Computed values

Q: What does r2SCAN give for a (101) film of Pd2AgCu3 (about 8 Å thick ({310} on the underlying cubic axes), with Li for the outermost Cu)?
A: The work function is 3.64 eV.

Task: estimate the HSE06 result for substitutional Sn on the Ti site (Sn_Ti) (site 3 of 3) in titanium selenide (Ti₂Se₃) in R-3, rhombohedral (doped with 25% tin) (remark: doubtful: the average over energy may be far from the value at the Fermi level itself, and can even change the other way).
Answer: D(E) averaged from about 0.4 eV below to about 0.4 eV above EF 0.249 states/eV per atom